Simulation summary

amorphous Ga-Zn oxide (Ga:Zn = 1:5), Zn atom (bonded to 4 O; 3.09 Å from the defect) at interstitial H (charge -1; as a hydroxyl; nearest metals Zn at 2.3 Å, Zn at 2.4 Å, Zn at 2.6 Å, Ga at 2.6 Å and Zn at 2.6 Å) by HSE06 on r²SCAN geometries (remark: such values missed their lab check; a learned potential made the glass; metals trap two of the electrons, and in HSE06 such forms are almost never as stable as charge +1; includes a lasting rearrangement of the glass; the sign means little, as η is near 1) → quadrupole coupling C_Q of ⁶⁷Zn -13.1 MHz
amorphous Ga-Zn mixed oxide with a molar Ga-to-Zn ratio of 1:2, Zn atom (bonded to 4 O; 2.26 Å from the defect) at an O vacancy (charge +2; the missing O was bonded to 1 Ga and 3 Zn; nearest metals Ga at 1.8 Å, Zn at 2.2 Å, Zn at 2.3 Å, Zn at 2.3 Å and Zn at 3.1 Å) by r²SCAN (remark: such values missed their lab check; a learned potential made the glass) → quadrupole coupling C_Q of ⁶⁷Zn 45.0 MHz, field-gradient asymmetry η 0.23
amorphous In-Zn mixed oxide with a molar In-to-Zn ratio of 1:5, Zn atom (neighbours O at 1.91, 1.94 and 1.96 Å; H at 1.67 Å; nearest metal Zn at 2.76 Å; 1.67 Å from the defect) at interstitial H (charge -1; as H on metal; nearest metals Zn at 1.7 Å, Zn at 1.7 Å, Zn at 1.9 Å, Zn at 3.1 Å and Zn at 3.2 Å) by HSE06 on r²SCAN geometries (remark: such values missed their lab check; a learned potential made the glass; usually not the lowest form at this charge; the sign means little, as η is near 1) → quadrupole coupling C_Q of ⁶⁷Zn 12.5 MHz, field-gradient asymmetry η 0.97
amorphous Ga-Zn mixed oxide with a molar Ga-to-Zn ratio of 1:1, Zn atom (bonded to 5 O; to 4 O without the defect; 3.97 Å from the defect) at interstitial H (charge -1; as a hydroxyl; nearest metals Zn at 2.2 Å, Zn at 2.4 Å, Ga at 2.5 Å, Ga at 3.0 Å and Ga at 3.0 Å) by HSE06 on r²SCAN geometries (remark: such values missed their lab check; a learned potential made the glass; metals trap two of the electrons; includes a lasting rearrangement of the glass) → quadrupole coupling C_Q of ⁶⁷Zn 17.0 MHz